Simulation summary

## F⁻-assisted hydrolysis of the Si–N bond in the silicon nitride cluster model Si(NH$_{2}$)$_{3}$-N(SiH$_{3}$)$_{2}$ in aqueous solution, 3 additional explicit H₂O, etchant at 1 mol L⁻¹, associative reaction path
LC-ωPBE-D3(BJ)/SMD//B3LYP-D4 results
remark: this method missed its lab check; ωB97M-V's Si-N barriers are far below those from measured etch rates
largest free energy barrier at 25 °C measured from the reactants or any preceding minimum: 87.2 kJ/mol
decadic logarithm of the Eyring–Polanyi rate per bond in s⁻¹ at 25 °C with etchant at 1 mol dm⁻³: -2.5

## the aqueous cleavage of the Al-O bond of AlF2(H2O)-OAl(OH)2(H2O) (a cluster model of Al2O3) by water, 3 further explicit waters, in pure water, hydrolysis
ωB97M-V/SMD//B3LYP-D4 results
remark: this method missed its lab check; the metal has fewer neighbors than in many solids, so may react far more easily than its film; the metal may hold too few waters; ωB97M-V's barriers on metals are below measured ones; forms with a further bridge, which can be much lower, were left out
largest free energy barrier at 25 °C measured from the reactants or any preceding minimum: 49.9 kJ/mol
log10 of the pseudo-first-order Eyring rate constant per bond in s⁻¹ at 25 °C in pure water: 4.0

## the aqueous cleavage of the Ga-O bond of GaF2(H2O)-OGa(OH)2(H2O) (a cluster model of Ga2O3) by acid hydrolysis with H3O⁺, 3 further explicit waters, etchant at 1 mol/L, hydrolysis
LC-ωPBE-D3(BJ)/SMD//B3LYP-D4 results
remark: this method missed its lab check; the metal has fewer neighbors than in many solids, so may react far more easily than its film; the metal may hold too few waters; ωB97M-V's barriers on metals are below measured ones; forms with a further bridge, which can be much lower, were left out
largest free energy barrier at 25 °C measured from the reactants or any preceding minimum: 36.7 kJ/mol
decadic logarithm of the Eyring–Polanyi rate per bond in s⁻¹ at 25 °C with etchant at 1 mol dm⁻³: 6.4

## the aqueous oxidation of the Ge-Si bond of GeH(GeH3)2-SiH3 (a cluster model of SiGe) by H2O2, 3 further explicit waters, etchant at 1 mol/L, an alternative to the lowest path found, one-step oxidation
ωB97M-V/C-PCM//B3LYP-D4 results
remark: this method missed its lab check; ωB97M-V's barriers for Ge and SiGe are far above those from measured etch rates
largest free energy barrier at 25 °C measured from the reactants or any preceding minimum: 145.6 kJ/mol

## aqueous Ge-H hydrolysis of the SiGe model cluster GeH(SiH$_{3}$)F-H by H2O, associative route in pure H₂O, 3 explicit waters in addition to the reactants
ωB97M-V/C-PCM//B3LYP-D4 results
remark: this method missed its lab check; ωB97M-V's barriers for Ge and SiGe are far above those from measured etch rates
largest free energy barrier at 25 °C measured from the reactants or any preceding minimum: 142.4 kJ/mol
log10 of the pseudo-first-order Eyring rate constant per bond in s⁻¹ at 25 °C in pure water: -12.2

## HBr-induced splitting of In(OH)$_{2}$(H$_{2}$O)-AsH$_{2}$ (InAs model cluster) at its In–As bond under aqueous conditions, extra explicit H2O: 3, etchant: 1 mol/L, preassociated, pathway: metal binds incoming ligand first
ωB97M-V/C-PCM//B3LYP-D4 results
remark: this method missed its lab check; the metal has fewer neighbors than in many solids, so may react far more easily than its film; the metal may hold too few waters; ωB97M-V's barriers on metals are below measured ones
largest free energy barrier at 25 °C measured from the reactants or any preceding minimum: 117.8 kJ/mol
log₁₀(k$_{TST}$/s⁻¹) per bond (25 °C, [preassociated etchant] = 1 M): -7.8

## HF-induced Si–C bond rupture in Si(OH)$_{3}$-CH$_{2}$SiH$_{3}$ (a molecular model of SiC or SiCO) in aqueous media, 2 extra explicit H2O, [etchant] = 1 M, dissociative mechanism
ωB97M-V/SMD//B3LYP-D4 results
remark: this method missed its lab check
largest free energy barrier at 25 °C measured from the reactants or any preceding minimum: 160.3 kJ/mol
decadic logarithm of the Eyring–Polanyi rate per bond in s⁻¹ at 25 °C with etchant at 1 mol dm⁻³: -15.3
dilute-limit log k at 25 °C (k = second-order Eyring rate constant per bond in M⁻¹ s⁻¹): -15.3

## aqueous-phase reaction of F⁻/NH$_{4}$⁺ with the low-k OSG model cluster SiF$_{3}$–CH$_{3}$ that breaks the Si–C bond, microsolvated by 3 additional H2O, c(preassociated etchant) = 1 mol/L, associative path
DLPNO-CCSD(T)/CBS//B3LYP-D4 plus ωB97M-V/SMD solvation results
remark: this method missed its lab check
largest free energy barrier at 25 °C measured from the reactants or any preceding minimum: 136.2 kJ/mol
log₁₀(k$_{TST}$/s⁻¹) per bond (25 °C, [preassociated etchant] = 1 M): -11.1

## Si-N bond scission by aqueous HF in Si(NHSiH$_{3}$)$_{2}$(NH$_{2}$)-NH$_{2}$ (a model cluster for Si3N4), with 3 extra explicit water molecules and 1 M etchant, via an associative route other than the lowest route identified
DLPNO-CCSD(T)/CBS//B3LYP-D4 plus ωB97M-V/SMD solvation results
remark: this method missed its lab check; ωB97M-V's Si-N barriers are far below those from measured etch rates
largest free energy barrier at 25 °C measured from the reactants or any preceding minimum: 20.7 kJ/mol

## breaking of the silicon-silicon bond in Si(SiH$_{3}$)$_{2}$F-SiH$_{3}$ (a molecular model of silicon) by the HF$_{2}$⁻ ion in water, with 3 extra explicit water molecules and 1 M etchant, via an associative route other than the lowest route identified
ωB97M-V/SMD//B3LYP-D4 results
remark: this method missed its lab check; rough, as a constrained structure stands in for a saddle
largest free energy barrier at 25 °C measured from the reactants or any preceding minimum: 73.2 kJ/mol

## silicon–fluorine bond scission in Si(OH)F$_{2}$-F on reaction with OH⁻ under aqueous conditions, with 3 extra explicit water molecules and 1 M etchant, via an associative route other than the lowest route identified
PBE0-D3(BJ)/SMD//B3LYP-D4 results
remark: this method missed its lab check
largest free energy barrier at 25 °C measured from the reactants or any preceding minimum: 49.5 kJ/mol

## aqueous cleavage of the Al-O bond of [AlF2(H2O)3-OH2]⁺ by water, extra explicit H2O: 3, medium: pure water, reaction: water exchange
ωB97M-V/C-PCM//B3LYP-D4 results
remark: this method missed its lab check; ωB97M-V's barriers on metals are below measured ones
largest free energy barrier at 25 °C measured from the reactants or any preceding minimum: 29.5 kJ/mol
log10 of the pseudo-first-order Eyring rate constant per bond in s⁻¹ at 25 °C in pure water: 7.6

## the aqueous cleavage of the Si-O bond of SiF2-O in the ring SiF2O(SiH2O)4 (a cluster model of SiO2) by H3PO4, 3 further explicit waters, etchant at 1 mol/L, associative path
ωB97M-V/SMD//B3LYP-D4 results
remark: this method missed its lab check
largest free energy barrier at 25 °C measured from the reactants or any preceding minimum: 49.5 kJ/mol
decadic logarithm of the Eyring–Polanyi rate per bond in s⁻¹ at 25 °C with etchant at 1 mol dm⁻³: 4.1
dilute-limit log k at 25 °C (k = second-order Eyring rate constant per bond in M⁻¹ s⁻¹): 4.1

## Si–C bond cleavage in the SiC or SiCO cluster model Si(OH)$_{3}$-CH$_{2}$CH$_{2}$SiH$_{3}$ by OH⁻ in aqueous solution, 3 additional explicit H₂O, etchant at 1 mol L⁻¹, associative reaction path
r2SCAN-D4/SMD//B3LYP-D4 results
remark: this method missed its lab check
largest free energy barrier at 25 °C measured from the reactants or any preceding minimum: 142.4 kJ/mol
decadic logarithm of the Eyring–Polanyi rate per bond in s⁻¹ at 25 °C with etchant at 1 mol dm⁻³: -12.1

## the aqueous cleavage of the Si-O bond of Si(OH)3-OH by HF, 2 further explicit waters, etchant at 1 mol/L, an alternative to the lowest path found, associative path
ωB97M-V/SMD//B3LYP-D4 results
remark: this method missed its lab check
largest free energy barrier at 25 °C measured from the reactants or any preceding minimum: 68.5 kJ/mol

## the aqueous cleavage of the Si-O bond of Si(OH)2-O in the ring Si(OH)2O(Si(OH)2O) (a cluster model of strained SiO2) by water, 3 further explicit waters, in pure water, associative path
ωB97M-V/C-PCM//B3LYP-D4 results
remark: this method missed its lab check
largest free energy barrier at 25 °C measured from the reactants or any preceding minimum: 20.5 kJ/mol
log10 of the pseudo-first-order Eyring rate constant per bond in s⁻¹ at 25 °C in pure water: 9.2